CsVCl6 (F-43m); MS-B86bl; volume per atom 43 Å3/atom
MoCoNi2Si5 (Imm2), +1% biaxial strain in the (100) plane; PET-OMat-S (machine-learned potential); volume per atom 14 Å3/atom
MoPt2Se5Te (Cm), -0.75% uniaxial strain along [010]; r2SCAN+rVV10; volume per atom 23 Å3/atom
Y2MnNi4As3 (P-4m2); GGA-PBEsol; volume per atom 15 Å3/atom